DFT results

At the ωB97M-V//ωB97X-D3(BJ) level, gaseous SbCl3(OMe2) (name: trichloro(dimethyl ether)antimony) shows a Cl 3p share of the orbital emptied by vertical ionization of 48 %, a Sb 5p share of the orbital emptied by vertical ionization of 20 %, a Sb 5s share of the orbital emptied by vertical ionization of 19 %, a O 2p share of the orbital emptied by vertical ionization of 8 % and a root-mean-square radius of the orbital emptied by vertical ionization of 2.3 Å.